{"compound": "CdInGeAsSeCl2", "space_group": "P-3m1", "method": "HSE", "calculated smallest direct gap [eV]": 1.73}
{"compound": "WBSe3", "space_group": "R-3m", "system": "(0001) surface", "method": "r2SCAN+rVV10", "surface energy σ [J/m2]": 0.20}